Computed values

Calculations on orthorhombic BeCdSe$_{2}$ (Pna2$_{1}$) with SCAN (remark: doubtful: it includes the strain energy of another functional's geometry) yield a formation energy per atom of -0.8 eV per atom.
Calculations on tetragonal IrRh$_{2}$Co$_{5}$ (I4/mmm) with DFT-PBEsol yield a formation energy per atom of 0.1 eV per atom.
Calculations on SrPtIn (P213) with r²SCAN+SOC (remark: doubtful: it includes the strain energy of another functional's geometry) yield a formation energy per atom of -0.8 eV per atom.
Calculations on monoclinic Nb$_{4}$Co$_{3}$Ni$_{3}$Al$_{2}$ (Pm) with r²SCAN+rVV10 yield a formation energy per atom of -0.3 eV per atom.
With MACE-MPA-0 (machine-learned potential), we obtain for rhombohedral TaNb$_{2}$Co$_{9}$ (R$\bar{3}$m) a formation energy per atom of -0.2 eV per atom.
With vdW-DF-C09, we obtain for tetragonal MnFe$_{6}$Pt$_{3}$Ni$_{4}$ (P4mm) a formation energy per atom of -0.1 eV per atom.
Calculations on a 2D slab of monoclinic Bi$_{2}$Sb$_{4}$Se$_{4}$Te$_{5}$ (Cm) (1-layer) with rVV10 yield a formation energy per atom of -0.1 eV per atom.
Calculations on ZrAu2Al2 (P4/nmm) with DFT (LDA) (remark: doubtful: it includes the strain energy of another functional's geometry) yield a formation energy per atom of -0.6 eV per atom.